Calculated properties

| crystal | symmetry | system | theory | remark | computed bandgap energy [eV] |
|---|---|---|---|---|---|
| In2GaP2As | I-4m2 | - | HSE | - | 1.2 |
| NiPt2Ta (100) surface | Pmmn | 11.0 Å film | SG4 | - | 0.0 |
| AuBiO2 | - | (001) film, about 12 Å thick (on the ordered crystal's own axes), with As for the outermost Bi | HSE | - | 2.0 |
| NbTa2 (10-10) surface | P-3m1 | 4.0 Å film | WC | - | 0.0 |
| ReRb2Br6 (110) surface | Fm-3m | 11.1 Å film | HSE | not the ground state | 2.6 |
| Ni6PtPd3 | Pm | - | r²SCAN | - | 0.0 |
| Fe4VTa3P4 | Pm | - | r²SCAN | - | 0.0 |
| ZnCa (11-20) surface | R-3m | 8.7 Å film | HSE | - | 0.0 |
| Ga3ZnLa (001) surface | P2_1/m | 11.4 Å film | HSE | - | 0.0 |
| PbSn3O8 | Pm | - | GW (G₀W₀@r²SCAN) | - | 1.5 |
| BaBi3 | Pm-3m | (111) surface, 5.8 Å film | HSE | - | 0.0 |
| Ni3Sr2 (10-10) surface | P-3m1 | 3.5 Å film | r²SCAN+rVV10 | - | 0.0 |
| PbCs2Cl2IBr | Fmm2 | - | DD-r²SCANH | - | 4.5 |
| Ge8Se2TeS5 | Cm | - | LDA | - | 0.3 |
| RbBeF3 | P212121 | (001) surface, 6.3 Å film | HSEsol | - | 8.3 |
| RbNa2Ag3P2 | C2/m | - | r²SCANh | - | 1.2 |